First-principles data

1. cobalt silicide (Co₅Si) (space group Pmmn): DFT (r2SCAN) net moment 1.37 μB per atom
2. sodium palladium gallium selenide (NaPd₂GaSe₄) (space group I4̄2d): hybrid DFT (HSE06) net moment 0.00 μB per atom
3. phosphorus(III) chloride (PCl₃) (space group Pnma): r²SCAN+rVV10 net moment 0.00 μB per atom
4. scandium molybdenum nitride (ScMoN₂) (space group P6₃/mmc): DFT (r2SCAN) net moment 0.00 μB per atom
5. titanium tin oxide (Ti₃Sn₉O₁₆) (space group C222): r²SCAN+U net moment 0.00 μB per atom
6. yttrium gold tantalum oxide (Y₄AuTa₁₁O₃₆) (space group P1̄): r²SCANh net moment 0.00 μB per atom
7. aluminum vanadium oxide (Al₂VO₄) (space group P4̄m2): r²SCAN+U net moment 0.00 μB per atom
8. Y₅CSe₄ (space group I4/m): DFT (r2SCAN) net moment 0.00 μB per atom